Computed values

compound & symmetry & system & functional & result \\
\hline
TaAg2Cu3 & P4mm & 4 GPa & HSE & DOS within ~0.2 eV of E_F 0.432 states/eV per atom \\
Ti2SnAsTe2 & P-4m2 & - & HSE06+D3(BJ) & DOS within ~0.2 eV of E_F 0.266 states/eV per atom; Voigt–Reuss–Hill shear modulus 55.58 GPa; E_VRH 142.3 GPa; elastic constant C11 155.3 GPa; elastic constant C12 110.5 GPa; elastic constant C13 53.57 GPa \\
PtTe5 & P2/m & - & PBEsol+SOC & DOS within ~0.2 eV of E_F 0.293 states/eV per atom \\
Ru3AuAl4 & Pmmm & - & HSE & DOS within ~0.2 eV of E_F 0.155 states/eV per atom \\
Hf2NbC3 & P-3m1 & -0.8% uniaxial strain parallel to [0001] & MS-B86bl & DOS within ~0.2 eV of E_F 0.252 states/eV per atom; strain energy 1.103 meV/atom; σ (uniaxial, tension positive) -3.711 GPa \\
W2Re & Cmmm & - & GAM & DOS within ~0.2 eV of E_F 0.674 states/eV per atom \\
NbMoN & P4/nmm & (001)-plane biaxial strain: +2% & WC & DOS within ~0.2 eV of E_F 0.347 states/eV per atom \\
Ti3HfC3N & Amm2 & fixed Ti3NbC3N cell & AM05 & DOS within ~0.2 eV of E_F 0.227 states/eV per atom \\
ScInBiO2 & I4mm & -2.4% biaxial strain in the (001) plane & r²SCAN & DOS within ~0.2 eV of E_F 0.175 states/eV per atom; strain energy 13.93 meV/atom; average in-plane stress (σ_xx + σ_yy)/2 (tensile > 0) -5.356 GPa \\
Ge9C & R3m & - & GFN1-xTB (tight binding) & DOS within ~0.2 eV of E_F 0.129 states/eV per atom \\
LaY4Cu & P4/mmm & fixed LaY4Ag cell & HSEsol+SOC & DOS within ~0.2 eV of E_F 1.370 states/eV per atom \\
SrPdSn2Si & I4mm & - & MS1 & DOS within ~0.2 eV of E_F 0.302 states/eV per atom \\
HfTe & P-6m2 & at 8 GPa & HSE & DOS within ~0.2 eV of E_F 0.079 states/eV per atom \\
YZrAu2Ge2 & P3m1 & - & AM05 & DOS within ~0.2 eV of E_F 0.553 states/eV per atom \\
ordered Mg0.5Zn0.5La & Fm-3m & - & r²SCAN & DOS within ~0.2 eV of E_F 0.969 states/eV per atom; ⟨v_F⟩ 3.517 10⁵ m/s; Drude ħω_p (rms average over x, y and z) 3.667 eV; direction-averaged ρλ 15.62 10⁻¹⁶ Ω m² \\
LaPdAg2 & R3m & - & DFT-LDA & DOS within ~0.2 eV of E_F 0.512 states/eV per atom; ⟨v_F⟩ 5.029 10⁵ m/s \\